Calculated properties

With r²SCAN, we obtain for a neutral Mg antisite on the Cd site in Cd1 Mg1 S1 Se1 (space group Pmm2) (32-atom cell, from the pure elements) an energy of formation of -1.54 eV. Calculations on a neutral vacant Ta site in Si1 Ta2 (space group I4/mcm) (24-atom cell, Ta-rich) with GGA-PBE yield an energy of formation of 2.98 eV. Calculations on a neutral vacant Se site (site 1 of 3) in a sheet of Hf1 S1 Se1 (27-atom cell, from the pure elements) with GGA-PBE (remark: doubtful: it includes the strain energy of another functional's geometry) yield an energy of formation of 3.06 eV. Calculations on a neutral vacant S site in Ge1 S2 (space group Ibam) (under -2.4% of biaxial strain in the (001) plane, 36-atom cell, Ge-rich) with SevenNet-0+D3(BJ) (machine-learned potential) yield an energy of formation of 0.85 eV. Calculations on neutral Cu at an interstitial site in Mo2 Se5 Te3 W2 (space group P3m1) (36-atom cell, from the pure elements) with rev-vdW-DF2 yield an energy of formation of 1.72 eV. Calculations on a neutral Pt antisite on the Pd site (site 1 of 3) in Ge1 Pd1 Pt1 (space group P1) (27-atom cell, from the pure elements) with r²SCAN yield an energy of formation of 0.35 eV. With GGA-PBEsol, we obtain for a neutral O vacancy (site 5 of 6) in MgZnO2 (space group P3m1) (48-atom cell, from the pure elements) an energy of formation of 3.81 eV. Calculations on a neutral F vacancy in rutile MgF2 (space group P42/mnm) (under +1.5% of biaxial strain in the (001) plane, 24-atom cell, F-rich) with SevenNet-0 (machine-learned potential) yield an energy of formation of 5.16 eV.